Simulation summary

When PdNiCu4 (101) [P4/mmm] (10.2 Å thick film) is calculated with r²SCAN, the surface formation energy is 1.95 J m⁻².
We ran r²SCAN on NbW2Mo8 (100) [C2/m] (5.6 Å thick film) and found that its surface formation energy is 3.79 J m⁻².